Simulation summary

At the r²SCAN+U+rVV10 level, monoclinic Ti3ICl7 in Cm, no. 8 shows an other spins edge below the valence band top of 0.90 eV and an other spins edge above the conduction band bottom of 0.01 eV.

At the DFT-r2SCAN level, hexagonal Ti4SbN2S in P-6m2, no. 187 shows a volume of 13.3 Å³/atom.

At the DFT-r2SCAN level, tetragonal sodium strontium yttrium fluoride (NaSr2YF8) in I-4m2, no. 119 shows an energy of formation of -4.10 eV/atom.

At the DFT-r2SCAN level, orthorhombic BaSr5Au6 intermetallic in Cmmm, no. 65 shows a colour CIELAB (L*) of 72, a colour CIELAB (a*) of 1, a colour CIELAB (b*) of 36 and a colour CIELAB (C*) of 36.